At the r²SCAN with HSE06 band edges level, interstitial Ta (Ta<sub>i</sub>) in ordered Ga<sub>0.125</sub>Al<sub>0.875</sub>N (space group #8) (alloy with ordered site occupancies) (remark: a lower state may be missing; spin-orbit coupling matters here, and is left out; less sure for a partly filled d or f shell; an unsure finite-size correction; the host's gap may be too narrow) shows a (+/3+) defect level above the top of the valence band of 2.97 eV and a (+/3+) defect level below the bottom of the conduction band of 2.26 eV. At the DD-r²SCAN level, substitutional B on the Si site (B<sub>Si</sub>) in 4H-SiC (lowest-energy configuration for each charge state) (remark: not checked against measurements) shows an acceptor ionization energy (−/0) of 0.53 eV, a dε(0/-1)/dP, referenced to the VBM of -13 meV/GPa and a pressure dependence of the (0/-1) level depth below E<sub>C</sub>, d(E<sub>C</sub> − E<sub>T</sub>)/dP of 16 meV/GPa. When SiC (4H, P63mc) is measured, the defect level above the valence band is 300 meV (for B, acceptor, shallowest level). At the r²SCAN with HSE06 band edges + a hydrogenic model with r²SCAN's band mass level, interstitial Si (Si<sub>i</sub>) in cubic SrTiO<sub>3</sub> (remark: a lower state may be missing; the host's gap is unsure) shows a (0/+) defect level above the top of the valence band of 3.33 eV and a donor ionization energy (0/+) of 0.00 eV. According to hybrid DFT (HSE06), interstitial Ru (Ru<sub>i</sub>) in ordered In<sub>0.125</sub>Al<sub>0.875</sub>N (space group #8) (alloy with ordered site occupancies) (remark: a lower state may be missing; less sure for a partly filled d or f shell; a charge may not be stable; the host's gap may be too narrow; not converged with the cell's size; this method missed its lab check) has a (2−/−) defect level above the top of the valence band of 4.46 eV and a (2−/−) defect level below the bottom of the conduction band of 0.09 eV. At the hybrid DFT (HSE06) level, substitutional Mn on the Si site (Mn<sub>Si</sub>) in zinc blende Si<sub>0.5</sub>Ge<sub>0.5</sub> (space group #216) (ordered-alloy cell, N↑ − N↓ equivalent to 3 μB with defect charge 0 and 4 μB with defect charge -1) (remark: may be a broken-symmetry spin state) shows an acceptor ionization energy (−/0) of 0.38 eV and a (−/0) defect level below the bottom of the conduction band of 0.71 eV. According to r²SCAN+rVV10 with spin–orbit coupling, substitutional Co on the Hf site in freestanding 1T-HfS<sub>2</sub> monolayer (remark: such values missed their lab check) has a (+/2+) defect level above the top of the valence band of -0.53 eV, a (+/2+) defect level below the bottom of the conduction band of 2.09 eV, a (+2/+1) charge transition level relative to the vacuum level of -7.17 eV, a (0/+) defect level above the top of the valence band of -0.40 eV, a donor ionization energy (0/+) of 1.96 eV and a (+1/0) charge transition level relative to the vacuum level of -7.04 eV. According to G0W0@r²SCAN + r²SCAN relaxation energies, interstitial W (W<sub>i</sub>) in monoclinic ZrO<sub>2</sub> (remark: a lower state may be missing; spin-orbit coupling matters here, and is left out; less sure for a partly filled d or f shell; the host's gap may be too narrow; not converged with the cell's size; not checked against measurements) has a (2+/3+) defect level above the top of the valence band of 3.15 eV, a (+/2+) defect level above the top of the valence band of 3.74 eV and a (0/+) defect level above the top of the valence band of 4.14 eV. At the dielectric-dependent range-separated hybrid r²SCAN level, In_Bi in free-standing monolayer BiOCl (remark: such values missed their lab check) shows a (2−/0) defect level above the top of the valence band of 3.98 eV, a (2−/0) defect level below the bottom of the conduction band of 0.95 eV and a (0/-2) charge transition level relative to the vacuum level of -4.83 eV.